Simulation summary

We ran r²SCAN on MgBa2TeO6 (Fm-3m, cubic) and found that its electronic permittivity by r2SCAN is 3.73.
We ran r2SCAN+D4 on ordered Hg0.75Zn0.25Br (P-1, triclinic) and found that its net moment is 0.00 μB/atom.
We ran r²SCAN on Y2FeAl3 (R-3m) and found that its volume is 19.4 Å³/atom.
When SnRb4SbI3 (P3m1, trigonal) is calculated with r2SCAN with spin-orbit coupling, the spin splitting at the valence edge in r2SCAN is 161 meV, the spin splitting at the conduction edge in r2SCAN is 35 meV, the Rashba coefficient of the conduction edge in r2SCAN is 0.85 eV Å, the share of the conduction edge's spins on one axis in r2SCAN is 50 % and the overall share of the conduction edge's spins on one axis in r2SCAN is 50 %.
When MnCoPN3 (Cm, monoclinic) is calculated with r2SCAN+rVV10, the largest altermagnetic splitting is 0.32 eV, the mean altermagnetic splitting is 0.057 eV and the lead of the best altermagnetic order over the best other is 14.9 meV per magnetic atom.
We ran r2SCAN+rVV10 on barium bismuth fluoride (BaBiF6) (C222, orthorhombic) and found that its net moment is 0.00 μB/atom.
We ran r2SCAN+rVV10 on iron rhenium oxide (FeRe2O8) (C2/m, monoclinic) and found that its volume is 14.9 Å³/atom.
When Li5CaYbBi3 (I4mm) is calculated with r²SCAN, the energy of formation is -0.79 eV/atom.